Ir2P [Fm-3m], (111) surface, 12.9 Å film
functional: PBE
WF: 4.96 eV

Li2MgPb [P63/mmc], (0001) surface, 17.3 Å film
functional: r2SCAN+D3(BJ)
remark: doubtful: the k-mesh, or the interpolation on it, may be too coarse
WF: 2.90 eV

hcp hafnium [P6_3/mmc], (10-10) slab, thickness t = 8.2 Å
functional: r2SCAN
WF: 3.85 eV
lab value: Hf (P63/mmc): work function = 3.9 eV (commercially pure, 0.2-3% Zr)

TiGeSi [C2/c], (001) slab, thickness t = 4.3 Å
functional: PBEsol
WF: 4.00 eV

D022 NbPd3, (100) slab, thickness t = 5.9 Å
functional: PBE
WF: 4.55 eV

CoAl2 [P-3m1], (11-20) slab, thickness t = 5.5 Å
functional: PBEsol
WF: 4.29 eV

germanium telluride, slab model of the (10-10) surface, ~7 Å thick, outermost Te replaced by S
functional: PBEsol
WF: 4.82 eV

Pd4S [P-421c], (100) surface, 5.2 Å film
functional: PBE
WF: 5.07 eV

SnSb2Te4, In substituting for Sn (In_Sn) in a sheet, 1 out of 4
functional: PBE+D3
WF: 4.39 eV

PdAu2 [I4/mmm], (001) slab, thickness t = 12.1 Å
functional: WC
WF: 5.17 eV

Ti2VCN2 [Immm], (010) surface, 6.2 Å film
functional: PBEsol
WF: 3.45 eV

molybdenum ditelluride, Sb substituting for Te (Sb_Te) in a sheet, with 12.5% antimony
functional: PW91
remark: doubtful
WF: 4.92 eV

Cu3Pt [Pm-3m], (111) surface, 8.6 Å film
functional: LDA
WF: 5.38 eV

GeSi3C3Sn [R3m], (11-20) slab, thickness t = 5.0 Å
functional: r2SCAN
WF: 4.66 eV

fcc cadmium, (111) slab, thickness t = 7.6 Å
functional: PBEsol
WF: 4.17 eV
lab value: Cd (P63/mmc): work function = 4.1 eV (value at 0 K)

AgAl [R-3m], (10-11) slab, thickness t = 10.2 Å
functional: PW91
WF: 3.83 eV

AgIn2, slab model of the (101) surface, ~9 Å thick, outermost In replaced by Au
functional: LDA
WF: 4.24 eV

BaTaS3 [P6_3/mmc], (10-10) slab, thickness t = 18.0 Å
functional: PBEsol
WF: 2.97 eV

tin ditelluride, nanosheet
functional: revPBE
WF: 5.06 eV

cadmium fluoride, neutral F vacancy (V_F) in a sheet, supercell of 36 atoms
functional: PBE
remark: doubtful
WF: 5.24 eV

tantalum diselenide, Y substituting for Ta (Y_Ta) in a sheet, with 25% yttrium
functional: PBE
WF: 5.55 eV

IrCoSi2 [P2_1], (100) slab, thickness t = 9.1 Å
functional: revPBE
WF: 4.66 eV

CrF2 [P21/c], (010) surface, 9.3 Å film
functional: PBEsol
WF: 4.29 eV

tungsten, slab model of the (110) surface, ~13 Å thick
functional: PBE
WF: 4.84 eV